DFT results

* ordered Ba0.5Ca0.5Ga2O4 [#162]: r²SCAN elastic constant (C11) 196 GPa, elastic constant (C12) 106 GPa, elastic constant (C13) 62.4 GPa, elastic constant (C33) 156 GPa, elastic constant (C44) 48.7 GPa, elastic constant (C15) 4.9 GPa
* Sr3Zn2In2Ge4 [P-3m1]: r²SCAN resistivity times mean free path along worst axis 505 ×10⁻¹⁶ Ω m²
* AsAuPd6 [#12]: r²SCAN electrons per atom (filled shells, As 4p) 3.2, band centre from the Fermi level (filled shells, As 4p) -5.12 eV
* Cr4Nb5Ru [#123]: r²SCAN resistivity times mean free path along worst axis 15.5 ×10⁻¹⁶ Ω m², spin polarisation of current -19 %